Calculated properties

Crystal	Symmetry	System	Theory	Remark	Energy of substitution [eV]
TbIr3B2	P6/mmm, #191	B-site C, on 1 of 12 sublattice sites	PET-OMat-S (machine-learned potential)	-	2.39
α-lithium nitride	-	N-site S, on 1 of 8 sublattice sites	SevenNet-0 (machine-learned potential)	-	-1.90
ScCu3Ga2	P63/mmc	Hf substituting for Sc, 1 in 6	PBEsol	-	0.33
palmierite-type Ba3Nb2O8	-	Nb-site Ge, on 1 of 4 sublattice sites	MACE-MPA-0 (machine-learned potential)	-	4.20
La2ScPt2	P4/mbm, #127	Pt-site Zn, on 1 of 12 sublattice sites	MACE-MPA-0 (machine-learned potential)	-	1.96
BaAl4O7	C2/c, #15	Al-site Zn (site 2 of 2), on 1 of 8 sublattice sites	r2SCAN	-	6.62
L12 TaCo3	Pm-3m	As substituting for Co, 1 in 24	SOGGA11	-	-0.34
MgHgZnS3	C2	Bi substituting for Hg, 1 in 5	vdW-DF3-opt1	-	1.33
ordered VPtS0.5Se3.5	Pm, #6	Se-site I (site 2 of 7), on 1 of 14 sublattice sites	r2SCAN+D3(BJ)	-	-0.12
RuO2	Pa-3	Cu substituting for Ru, 1 in 8	LDA	doubtful: it includes the strain energy of another functional's geometry	2.12
CoNi3Cu4	P-4m2, #115	Co-site Pt, on 1 of 4 sublattice sites	PBEsol	-	-0.62
pyrite-type GeN2	-	Ge-site Cd, on 1 of 8 sublattice sites	LDA	doubtful: it includes the strain energy of another functional's geometry	3.64